Relaxed structures from a DFT study of the ligand transfer O* + BF3 → O-BF2* + F*, which hands F to a top Zr atom (originally bonded to 6 O) on bare monoclinic ZrO2(-111)

They can include metastable forms and reference structures, such as a clean host or a free molecule. Learned potentials proposed many of the starting structures, and made any amorphous part.

A slab (BF3O72Zr36), relaxed in r2SCAN+rVV10 with the first 36 atoms held:
112
Lattice="11.9703 0 0 -4.9808 11.1149 0 0 0 25" pbc="T T F"
O 8.003 3.232 6
O 2.352 6.937 6
O -3.298 10.642 6
O 10.682 0.442 6.446
O 5.031 4.147 6.446
O -0.619 7.852 6.446
O 4.436 0.532 6.537
O -1.214 4.237 6.537
O 5.106 7.942 6.537
O 8.232 0.659 6.927
Zr 9.528 2.347 6.899
O 2.582 4.364 6.927
Zr 3.877 6.052 6.899
O -3.069 8.069 6.927
Zr -1.773 9.757 6.899
O 1.8 2.027 7.142
O 8.12 5.732 7.142
O 2.47 9.437 7.142
Zr 3.832 2.599 7.155
Zr -1.819 6.304 7.155
Zr 4.501 10.009 7.155
Zr 6.307 0.128 7.431
Zr 0.589 0.353 7.428
Zr 0.657 3.833 7.431
Zr 6.909 4.058 7.428
Zr 6.976 7.538 7.431
Zr 1.258 7.763 7.428
O 5.876 2.143 7.948
O 0.226 5.848 7.948
O 6.546 9.553 7.948
O -0.562 2.257 8.149
O 5.758 5.962 8.149
O 0.108 9.667 8.149
O 8.593 3.098 8.498
O 2.943 6.803 8.498
O -2.708 10.508 8.498
O 3.772 2.945 9.139
O -1.887 6.632 9.134
O 4.439 10.351 9.144
O 6.695 0.206 9.517
O 1.037 3.908 9.519
O 7.354 7.625 9.505
O 0.244 0.306 9.736
O 6.563 4.002 9.735
O 0.916 7.713 9.732
Zr 5.541 2.068 10.052
Zr -0.1 5.772 10.06
Zr 6.203 9.476 10.051
O 4.263 0.469 10.23
O 4.918 7.883 10.235
Zr -0.288 2.287 10.318
O -1.386 4.173 10.281
Zr 6.049 5.995 10.284
Zr 0.396 9.693 10.292
Zr 8.613 3.595 10.513
Zr 2.959 7.294 10.533
Zr -2.68 11 10.489
O 9.719 1.715 10.562
O 4.098 5.425 10.587
O -1.575 9.146 10.551
Zr -2.855 7.545 10.743
Zr 8.448 0.115 10.769
Zr 2.805 3.853 10.757
O 1.793 1.884 11.074
O 8.101 5.587 11.068
O 2.454 9.284 11.092
O 7.299 1.974 11.309
O 1.659 5.681 11.294
O -4.006 9.393 11.292
O -1.073 6.757 11.614
O 4.574 2.954 11.663
O 5.256 10.385 11.676
O 6.063 6.499 12.301
O 0.393 10.115 12.334
O -0.307 2.591 12.377
O -2.406 11.044 12.634
O 8.926 3.623 12.668
O 3.193 7.302 12.699
O 2.455 3.722 12.847
O -3.192 7.46 12.839
O 8.111 0.028 12.871
Zr 1.511 1.75 13.259
Zr 7.684 2.035 13.393
Zr 7.727 5.548 13.37
Zr 2.095 9.193 13.4
Zr -3.623 9.465 13.384
O -0.026 5.146 13.457
Zr 2.001 5.706 13.468
Zr 4.521 3.289 13.649
Zr -1.155 6.976 13.608
O 6.56 3.848 13.653
Zr 5.189 10.699 13.662
O 0.258 0.164 13.768
O 0.88 7.489 13.817
O 6.42 8.935 13.845
O 5.771 1.505 13.882
Zr -1.274 3.586 13.897
Zr 5.114 7.232 13.9
Zr -0.509 10.922 13.932
O 3.996 5.32 14.191
O 3.319 1.713 14.331
O 9.563 1.653 14.295
O -2.37 5.471 14.328
O -1.757 9.078 14.261
O 3.983 9.143 14.349
O 0.541 2.752 14.817
O 6.656 6.377 14.798
O 1.017 10.054 14.82
F 1.591 4.789 15.495
B 0.706 3.65 15.894
F -0.634 4.234 16.03
F 1.164 3.179 17.065

A slab (BF3O72Zr36), relaxed in r2SCAN+rVV10 with the first 36 atoms held:
112
Lattice="11.9703 0 0 -4.9808 11.1149 0 0 0 25" pbc="T T F"
O 8.003 3.232 6
O 2.352 6.937 6
O -3.298 10.642 6
O 10.682 0.442 6.446
O 5.031 4.147 6.446
O -0.619 7.852 6.446
O 4.436 0.532 6.537
O -1.214 4.237 6.537
O 5.106 7.942 6.537
O 8.232 0.659 6.927
Zr 9.528 2.347 6.899
O 2.582 4.364 6.927
Zr 3.877 6.052 6.899
O -3.069 8.069 6.927
Zr -1.773 9.757 6.899
O 1.8 2.027 7.142
O 8.12 5.732 7.142
O 2.47 9.437 7.142
Zr 3.832 2.599 7.155
Zr -1.819 6.304 7.155
Zr 4.501 10.009 7.155
Zr 6.307 0.128 7.431
Zr 0.589 0.353 7.428
Zr 0.657 3.833 7.431
Zr 6.909 4.058 7.428
Zr 6.976 7.538 7.431
Zr 1.258 7.763 7.428
O 5.876 2.143 7.948
O 0.226 5.848 7.948
O 6.546 9.553 7.948
O -0.562 2.257 8.149
O 5.758 5.962 8.149
O 0.108 9.667 8.149
O 8.593 3.098 8.498
O 2.943 6.803 8.498
O -2.708 10.508 8.498
O 3.771 2.954 9.13
O -1.878 6.644 9.138
O 4.442 10.364 9.141
O 6.695 0.212 9.513
O 1.032 3.921 9.511
O 7.367 7.612 9.512
O 0.238 0.305 9.738
O 6.567 4.005 9.738
O 0.916 7.718 9.732
Zr 5.542 2.068 10.049
Zr -0.109 5.775 10.048
Zr 6.215 9.473 10.041
O 4.254 0.471 10.211
O -1.399 4.174 10.248
O 4.928 7.878 10.198
Zr -0.278 2.293 10.311
Zr 6.046 5.985 10.293
Zr 0.391 9.699 10.289
Zr 8.618 3.583 10.536
Zr 2.973 7.321 10.51
Zr -2.687 11.021 10.51
O 9.736 1.713 10.601
O 4.09 5.43 10.594
O -1.569 9.13 10.582
Zr 2.795 3.837 10.742
Zr 8.445 0.127 10.77
Zr -2.849 7.537 10.751
O 1.775 1.897 11.068
O 8.119 5.567 11.094
O 2.453 9.309 11.084
O 7.289 1.979 11.302
O 1.649 5.691 11.287
O -4.004 9.393 11.289
O 4.538 2.954 11.638
O -1.066 6.679 11.659
O 5.239 10.335 11.662
O -0.284 2.752 12.345
O 6.075 6.49 12.309
O 0.393 10.157 12.314
O 3.265 7.336 12.638
O -2.397 11.041 12.644
O 8.917 3.579 12.762
O 2.458 3.765 12.847
O -3.186 7.472 12.839
O 8.144 0.071 12.884
Zr 1.417 1.834 13.378
Zr 7.609 2.062 13.425
Zr 7.767 5.53 13.379
Zr 2.059 5.788 13.362
Zr 2.099 9.261 13.388
Zr -3.601 9.47 13.369
Zr 4.473 3.297 13.622
O 6.495 3.875 13.583
Zr -1.134 7.056 13.636
Zr 5.225 10.597 13.643
O 0.24 0.133 13.712
O 5.692 1.526 13.727
O 0.92 7.587 13.7
O 0.126 5.273 13.856
Zr 5.134 7.206 13.915
O 6.447 8.893 13.854
Zr -0.538 10.959 13.9
Zr -1.116 3.662 13.972
O 3.905 5.369 14.269
O -2.314 5.536 14.327
O -1.741 9.076 14.273
O 9.666 1.508 14.378
O 3.299 1.744 14.357
O 3.991 9.105 14.355
O 0.411 2.718 14.808
O 6.669 6.336 14.806
O 1.018 10.123 14.797
F 7.839 2.09 15.65
B 9.304 1.868 15.716
F 9.834 3.191 15.952
F 9.613 0.993 16.689

A slab (BF3O72Zr36), relaxed in r2SCAN+rVV10 with the first 36 atoms held:
112
Lattice="11.9703 0 0 -4.9808 11.1149 0 0 0 25" pbc="T T F"
O 8.003 3.232 6
O 2.352 6.937 6
O -3.298 10.642 6
O 10.682 0.442 6.446
O 5.031 4.147 6.446
O -0.619 7.852 6.446
O 4.436 0.532 6.537
O -1.214 4.237 6.537
O 5.106 7.942 6.537
O 8.232 0.659 6.927
Zr 9.528 2.347 6.899
O 2.582 4.364 6.927
Zr 3.877 6.052 6.899
O -3.069 8.069 6.927
Zr -1.773 9.757 6.899
O 1.8 2.027 7.142
O 8.12 5.732 7.142
O 2.47 9.437 7.142
Zr 3.832 2.599 7.155
Zr -1.819 6.304 7.155
Zr 4.501 10.009 7.155
Zr 6.307 0.128 7.431
Zr 0.589 0.353 7.428
Zr 0.657 3.833 7.431
Zr 6.909 4.058 7.428
Zr 6.976 7.538 7.431
Zr 1.258 7.763 7.428
O 5.876 2.143 7.948
O 0.226 5.848 7.948
O 6.546 9.553 7.948
O -0.562 2.257 8.149
O 5.758 5.962 8.149
O 0.108 9.667 8.149
O 8.593 3.098 8.498
O 2.943 6.803 8.498
O -2.708 10.508 8.498
O 3.781 2.974 9.134
O -1.87 6.672 9.143
O 4.452 10.399 9.127
O 6.696 0.22 9.51
O 1.047 3.924 9.512
O 7.368 7.626 9.509
O 0.243 0.309 9.734
O 6.566 4.02 9.731
O 0.911 7.716 9.742
Zr 5.543 2.071 10.045
Zr -0.108 5.78 10.052
O 4.909 7.878 10.139
Zr 6.205 9.484 10.065
O 4.246 0.478 10.181
O -1.399 4.177 10.173
Zr -0.28 2.293 10.303
Zr 6.044 6.013 10.281
Zr 0.397 9.714 10.292
Zr 8.62 3.628 10.502
Zr 2.97 7.326 10.518
Zr -2.686 11.001 10.497
O 4.097 5.438 10.628
O -1.545 9.136 10.613
O 9.762 1.73 10.658
Zr 2.806 3.854 10.745
Zr 8.462 0.119 10.759
Zr -2.852 7.549 10.767
O 1.797 1.895 11.054
O 8.095 5.615 11.072
O 2.441 9.311 11.069
O 7.308 2.001 11.282
O 1.645 5.688 11.302
O -3.98 9.38 11.281
O 5.139 10.245 11.646
O 4.563 2.943 11.658
O -1.091 6.628 11.693
O -0.18 2.94 12.326
O 6.091 6.622 12.285
O 0.451 10.277 12.308
O 8.961 3.698 12.63
O -2.34 11.085 12.646
O 3.256 7.36 12.652
O 8.139 0.089 12.879
O 2.46 3.749 12.854
O -3.183 7.518 12.876
O 0.132 0.239 13.026
Zr 1.54 1.757 13.235
Zr 7.678 2.107 13.349
Zr 7.756 5.613 13.361
Zr 2.031 5.764 13.382
Zr 2.134 9.264 13.363
Zr -3.619 9.542 13.397
Zr 4.53 3.345 13.633
O 6.556 3.93 13.552
O 0.895 7.573 13.624
Zr -1.125 7.042 13.668
Zr 5.207 10.78 13.658
Zr -1.25 3.574 13.85
Zr 5.137 7.323 13.891
O 6.474 9.043 13.943
Zr -0.476 10.978 13.931
O 5.803 1.586 13.952
O 0.158 5.184 14.025
O 9.534 1.793 14.229
O 3.921 5.389 14.24
O -1.68 9.08 14.225
O 3.359 1.792 14.293
O -2.327 5.468 14.332
O 4.004 9.173 14.324
O 6.653 6.409 14.785
O 1.044 10.071 14.801
O 0.256 2.274 14.875
F 1.419 0.216 15.214
F 11.129 0.259 15.625
B 0.311 1.141 15.743
F 0.557 1.386 17.038

A slab (BF3O72Zr36), relaxed in r2SCAN+rVV10 with the first 36 atoms held:
112
Lattice="11.9703 0 0 -4.9808 11.1149 0 0 0 25" pbc="T T F"
O 8.003 3.232 6
O 2.352 6.937 6
O -3.298 10.642 6
O 10.682 0.442 6.446
O 5.031 4.147 6.446
O -0.619 7.852 6.446
O 4.436 0.532 6.537
O -1.214 4.237 6.537
O 5.106 7.942 6.537
O 8.232 0.659 6.927
Zr 9.528 2.347 6.899
O 2.582 4.364 6.927
Zr 3.877 6.052 6.899
O -3.069 8.069 6.927
Zr -1.773 9.757 6.899
O 1.8 2.027 7.142
O 8.12 5.732 7.142
O 2.47 9.437 7.142
Zr 3.832 2.599 7.155
Zr -1.819 6.304 7.155
Zr 4.501 10.009 7.155
Zr 6.307 0.128 7.431
Zr 0.589 0.353 7.428
Zr 0.657 3.833 7.431
Zr 6.909 4.058 7.428
Zr 6.976 7.538 7.431
Zr 1.258 7.763 7.428
O 5.876 2.143 7.948
O 0.226 5.848 7.948
O 6.546 9.553 7.948
O -0.562 2.257 8.149
O 5.758 5.962 8.149
O 0.108 9.667 8.149
O 8.593 3.098 8.498
O 2.943 6.803 8.498
O -2.708 10.508 8.498
O 3.793 2.988 9.113
O -1.872 6.686 9.144
O 4.443 10.38 9.146
O 6.699 0.21 9.512
O 1.046 3.929 9.501
O 7.37 7.642 9.519
O 0.243 0.301 9.747
O 6.557 4.014 9.736
O 0.915 7.728 9.733
Zr -0.115 5.784 10.046
Zr 5.564 2.065 10.051
Zr 6.2 9.487 10.069
O 4.243 0.464 10.156
O -1.394 4.18 10.168
O 4.914 7.885 10.166
Zr -0.293 2.308 10.288
Zr 6.066 6.007 10.311
Zr 0.389 9.713 10.286
Zr 8.606 3.62 10.511
Zr 2.971 7.338 10.519
Zr -2.677 10.986 10.488
O 9.762 1.723 10.609
O -1.561 9.135 10.626
Zr 2.82 3.87 10.686
O 4.115 5.438 10.653
Zr 8.451 0.144 10.785
Zr -2.868 7.53 10.787
O 1.798 1.893 11.019
O 8.122 5.613 11.058
O 2.43 9.316 11.093
O 7.323 1.981 11.281
O 1.648 5.705 11.284
O -4.002 9.395 11.342
O 4.463 2.837 11.609
O -1.079 6.643 11.684
O 5.2 10.325 11.693
O -0.165 2.883 12.326
O 6.138 6.663 12.286
O 0.412 10.285 12.313
O 9.05 3.67 12.585
O 3.265 7.368 12.645
O -2.423 11.099 12.662
O 2.489 3.779 12.806
O 8.077 0.076 12.907
O -3.187 7.468 12.907
O 6.456 3.975 13.022
Zr 1.649 1.872 13.159
Zr 7.703 2.174 13.434
Zr 7.774 5.506 13.437
Zr 2.04 5.774 13.366
Zr 2.09 9.262 13.368
Zr -3.593 9.468 13.44
O 0.159 0.278 13.552
Zr 4.574 3.393 13.554
Zr -1.115 7.017 13.657
O 0.901 7.565 13.654
Zr 5.073 10.703 13.697
Zr -1.257 3.524 13.868
Zr 5.159 7.284 13.879
O 6.459 8.987 13.949
Zr -0.48 11.022 13.928
O 5.808 1.66 13.968
O 0.202 5.129 13.992
O 9.667 1.655 14.09
O 3.928 5.377 14.216
O -1.681 9.076 14.217
O 3.366 1.821 14.269
O -2.25 5.466 14.311
O 3.94 9.133 14.37
O 6.613 6.288 14.805
O 1.009 10.109 14.808
O 0.345 2.187 14.883
B 0.227 0.777 14.968
F 8.031 3.555 14.954
F 1.404 0.07 15.454
F 11.097 0.219 15.679

A slab (BF3O72Zr36), relaxed in r2SCAN+rVV10 with the first 36 atoms held:
112
Lattice="11.9703 0 0 -4.9808 11.1149 0 0 0 25" pbc="T T F"
O 8.003 3.232 6
O 2.352 6.937 6
O -3.298 10.642 6
O 10.682 0.442 6.446
O 5.031 4.147 6.446
O -0.619 7.852 6.446
O 4.436 0.532 6.537
O -1.214 4.237 6.537
O 5.106 7.942 6.537
O 8.232 0.659 6.927
Zr 9.528 2.347 6.899
O 2.582 4.364 6.927
Zr 3.877 6.052 6.899
O -3.069 8.069 6.927
Zr -1.773 9.757 6.899
O 1.8 2.027 7.142
O 8.12 5.732 7.142
O 2.47 9.437 7.142
Zr 3.832 2.599 7.155
Zr -1.819 6.304 7.155
Zr 4.501 10.009 7.155
Zr 6.307 0.128 7.431
Zr 0.589 0.353 7.428
Zr 0.657 3.833 7.431
Zr 6.909 4.058 7.428
Zr 6.976 7.538 7.431
Zr 1.258 7.763 7.428
O 5.876 2.143 7.948
O 0.226 5.848 7.948
O 6.546 9.553 7.948
O -0.562 2.257 8.149
O 5.758 5.962 8.149
O 0.108 9.667 8.149
O 8.593 3.098 8.498
O 2.943 6.803 8.498
O -2.708 10.508 8.498
O 3.773 2.948 9.138
O -1.886 6.624 9.137
O 4.441 10.356 9.139
O 6.694 0.21 9.514
O 1.037 3.915 9.524
O 7.357 7.624 9.508
O 0.244 0.312 9.741
O 6.562 4.004 9.735
O 0.912 7.708 9.731
Zr 5.542 2.068 10.048
Zr 6.206 9.481 10.049
Zr -0.103 5.773 10.056
O 4.264 0.466 10.223
O 4.918 7.885 10.22
O -1.385 4.169 10.293
Zr 6.048 5.996 10.283
Zr 0.397 9.693 10.291
Zr -0.29 2.295 10.353
Zr 8.614 3.596 10.521
Zr 2.962 7.302 10.526
Zr -2.679 10.996 10.481
O 9.721 1.72 10.581
O 4.093 5.427 10.588
O -1.572 9.135 10.553
Zr -2.855 7.542 10.747
Zr 8.446 0.117 10.76
Zr 2.807 3.853 10.752
O 1.807 1.882 11.062
O 8.1 5.584 11.07
O 2.448 9.284 11.072
O 7.3 1.982 11.305
O 1.648 5.681 11.31
O -4.004 9.402 11.286
O -1.069 6.722 11.634
O 4.57 2.95 11.658
O 5.248 10.381 11.664
O 6.058 6.503 12.297
O 0.384 10.115 12.331
O -0.267 2.597 12.415
O -2.398 11.052 12.629
O 8.912 3.632 12.704
O 3.207 7.316 12.679
O 8.078 0.01 12.842
O 2.457 3.726 12.845
O -3.2 7.481 12.824
Zr 1.513 1.737 13.222
Zr 7.681 2.025 13.385
Zr 7.721 5.552 13.367
Zr 2.01 5.72 13.436
Zr 2.098 9.205 13.39
Zr -3.627 9.468 13.381
Zr 4.525 3.292 13.64
Zr -1.149 7.007 13.62
O 6.547 3.849 13.652
O 0.016 5.166 13.682
Zr 5.179 10.706 13.651
O 0.263 0.167 13.765
O 0.899 7.511 13.791
O 6.426 8.933 13.844
O 5.759 1.506 13.872
Zr 5.116 7.247 13.898
Zr -0.507 10.928 13.932
Zr -1.328 3.608 14.009
O 9.557 1.573 14.214
O 3.968 5.333 14.201
O -2.384 5.538 14.291
O -1.759 9.082 14.266
O 3.98 9.148 14.349
O 3.31 1.732 14.352
O 6.639 6.374 14.797
O 1.016 10.061 14.817
O 0.638 2.741 14.891
F 1.744 4.634 15.697
B 1.181 3.394 15.908
F -1.541 3.625 15.94
F 1.306 2.956 17.139

A slab (BF3O72Zr36), relaxed in r2SCAN+rVV10 with the first 36 atoms held:
112
Lattice="11.9703 0 0 -4.9808 11.1149 0 0 0 25" pbc="T T F"
O 8.003 3.232 6
O 2.352 6.937 6
O -3.298 10.642 6
O 10.682 0.442 6.446
O 5.031 4.147 6.446
O -0.619 7.852 6.446
O 4.436 0.532 6.537
O -1.214 4.237 6.537
O 5.106 7.942 6.537
O 8.232 0.659 6.927
Zr 9.528 2.347 6.899
O 2.582 4.364 6.927
Zr 3.877 6.052 6.899
O -3.069 8.069 6.927
Zr -1.773 9.757 6.899
O 1.8 2.027 7.142
O 8.12 5.732 7.142
O 2.47 9.437 7.142
Zr 3.832 2.599 7.155
Zr -1.819 6.304 7.155
Zr 4.501 10.009 7.155
Zr 6.307 0.128 7.431
Zr 0.589 0.353 7.428
Zr 0.657 3.833 7.431
Zr 6.909 4.058 7.428
Zr 6.976 7.538 7.431
Zr 1.258 7.763 7.428
O 5.876 2.143 7.948
O 0.226 5.848 7.948
O 6.546 9.553 7.948
O -0.562 2.257 8.149
O 5.758 5.962 8.149
O 0.108 9.667 8.149
O 8.593 3.098 8.498
O 2.943 6.803 8.498
O -2.708 10.508 8.498
O 3.771 2.96 9.141
O -1.886 6.641 9.129
O 4.442 10.356 9.144
O 6.698 0.208 9.517
O 1.038 3.897 9.515
O 7.355 7.629 9.504
O 0.249 0.31 9.735
O 6.562 4.005 9.733
O 0.915 7.719 9.734
Zr 5.534 2.073 10.05
Zr -0.089 5.77 10.06
Zr 6.202 9.472 10.051
O 4.258 0.472 10.208
O 4.915 7.885 10.23
Zr -0.286 2.287 10.312
O -1.384 4.17 10.276
Zr 6.05 6 10.284
Zr 0.4 9.697 10.292
Zr 8.61 3.599 10.502
Zr 2.951 7.283 10.546
Zr -2.676 11.002 10.482
O 9.722 1.718 10.567
O 4.107 5.427 10.603
O -1.567 9.147 10.57
Zr -2.852 7.543 10.738
Zr 8.449 0.12 10.766
Zr 2.798 3.868 10.773
O 1.797 1.887 11.083
O 8.104 5.589 11.062
O 2.458 9.283 11.096
O 7.298 1.978 11.307
O 1.656 5.677 11.271
O -4.002 9.397 11.291
O -1.089 6.727 11.609
O 4.564 2.946 11.668
O 5.264 10.388 11.676
O 6.093 6.545 12.292
O 0.416 10.178 12.323
O -0.288 2.601 12.385
O 8.939 3.624 12.648
O -2.4 11.059 12.628
O 3.21 7.309 12.722
O -3.178 7.469 12.842
O 8.126 0.039 12.869
O 2.446 3.729 12.877
Zr 1.548 1.745 13.247
Zr 7.683 2.036 13.391
Zr 7.732 5.565 13.369
Zr 2.108 9.201 13.381
Zr -3.612 9.473 13.379
O -0.031 5.137 13.498
Zr 4.537 3.302 13.649
O 6.577 3.857 13.614
Zr 2.015 5.715 13.563
Zr -1.145 6.979 13.597
O 0.852 7.535 13.697
Zr 5.202 10.708 13.66
O 0.277 0.186 13.784
Zr -1.306 3.6 13.839
O 5.79 1.521 13.93
Zr 5.125 7.244 13.892
O 6.437 8.956 13.855
Zr -0.492 10.925 13.938
O 4.092 5.306 14.138
O 3.322 1.71 14.34
O 9.569 1.673 14.302
O -2.371 5.46 14.339
O -1.749 9.095 14.258
O 3.999 9.161 14.346
O 6.675 6.39 14.796
O 1.028 10.048 14.816
O 0.514 2.729 14.887
F 1.706 5.327 15.479
B 0.442 3.336 16.069
F -0.733 4.037 16.233
F 1.208 3.17 17.117

A slab (BF3O72Zr36), relaxed in r2SCAN+rVV10 with the first 36 atoms held:
112
Lattice="11.9703 0 0 -4.9808 11.1149 0 0 0 25" pbc="T T F"
O 8.003 3.232 6
O 2.352 6.937 6
O -3.298 10.642 6
O 10.682 0.442 6.446
O 5.031 4.147 6.446
O -0.619 7.852 6.446
O 4.436 0.532 6.537
O -1.214 4.237 6.537
O 5.106 7.942 6.537
O 8.232 0.659 6.927
Zr 9.528 2.347 6.899
O 2.582 4.364 6.927
Zr 3.877 6.052 6.899
O -3.069 8.069 6.927
Zr -1.773 9.757 6.899
O 1.8 2.027 7.142
O 8.12 5.732 7.142
O 2.47 9.437 7.142
Zr 3.832 2.599 7.155
Zr -1.819 6.304 7.155
Zr 4.501 10.009 7.155
Zr 6.307 0.128 7.431
Zr 0.589 0.353 7.428
Zr 0.657 3.833 7.431
Zr 6.909 4.058 7.428
Zr 6.976 7.538 7.431
Zr 1.258 7.763 7.428
O 5.876 2.143 7.948
O 0.226 5.848 7.948
O 6.546 9.553 7.948
O -0.562 2.257 8.149
O 5.758 5.962 8.149
O 0.108 9.667 8.149
O 8.593 3.098 8.498
O 2.943 6.803 8.498
O -2.708 10.508 8.498
O 3.773 2.948 9.138
O -1.886 6.624 9.137
O 4.44 10.356 9.139
O 6.694 0.21 9.514
O 1.037 3.915 9.524
O 7.357 7.624 9.508
O 0.244 0.312 9.741
O 6.562 4.004 9.735
O 0.912 7.708 9.731
Zr 5.542 2.068 10.048
Zr 6.206 9.481 10.049
Zr -0.103 5.773 10.056
O 4.264 0.466 10.223
O 4.918 7.885 10.221
O -1.385 4.169 10.295
Zr 6.048 5.996 10.283
Zr 0.397 9.693 10.291
Zr -0.29 2.295 10.352
Zr 8.614 3.596 10.521
Zr 2.962 7.302 10.527
Zr -2.679 10.996 10.481
O 9.721 1.72 10.582
O 4.093 5.427 10.587
O -1.572 9.135 10.553
Zr -2.855 7.542 10.746
Zr 8.446 0.117 10.76
Zr 2.807 3.853 10.752
O 1.806 1.882 11.062
O 8.1 5.585 11.07
O 2.448 9.285 11.072
O 7.3 1.982 11.305
O 1.648 5.681 11.31
O -4.004 9.402 11.286
O -1.069 6.721 11.634
O 4.57 2.95 11.658
O 5.248 10.38 11.665
O 6.059 6.505 12.296
O 0.384 10.116 12.331
O -0.268 2.596 12.415
O -2.398 11.052 12.629
O 8.912 3.632 12.703
O 3.207 7.316 12.679
O 8.078 0.01 12.843
O 2.457 3.726 12.845
O -3.2 7.481 12.824
Zr 1.513 1.737 13.221
Zr 7.681 2.025 13.385
Zr 7.721 5.552 13.367
Zr 2.01 5.72 13.436
Zr 2.098 9.205 13.39
Zr -3.627 9.469 13.381
Zr 4.525 3.292 13.64
Zr -1.149 7.007 13.619
O 6.547 3.849 13.652
O 0.016 5.166 13.683
Zr 5.179 10.706 13.651
O 0.263 0.167 13.764
O 0.899 7.511 13.791
O 6.426 8.933 13.845
O 5.758 1.506 13.87
Zr 5.115 7.246 13.898
Zr -0.507 10.928 13.932
Zr -1.328 3.608 14.008
O 9.557 1.574 14.214
O 3.967 5.333 14.202
O -2.385 5.538 14.291
O -1.759 9.083 14.266
O 3.98 9.147 14.349
O 3.31 1.732 14.351
O 6.641 6.376 14.797
O 1.016 10.061 14.818
O 0.638 2.74 14.89
F 1.743 4.634 15.697
B 1.179 3.394 15.908
F -1.539 3.628 15.94
F 1.302 2.957 17.139
